[MACE-MPA-0 (machine-learned potential)] Al5 V2 Zn1 (Cmmm): B0 = 117 GPa